Simulation summary

Calculations on a Ga atom (bonded to 5 O; 3.43 Å from the defect) at an O vacancy (charge 0; the missing O was bonded to 3 In; nearest metals In at 1.9 Å, In at 2.0 Å, In at 2.1 Å, Zn at 2.9 Å and Ga at 3.4 Å) in non-crystalline InGaZnO4 formed by cooling at 3 kelvin per picosecond with r2SCAN (remark: not checked against measurements; a learned potential made the glass; with the core hole its sign may differ) yield an initial-state Ga 1s binding-energy shift (relative to its element's mean in the defect-free film) of 0.28 eV and an initial-state Ga 1s binding-energy shift (relative to the same atom without the defect) of 0.05 eV.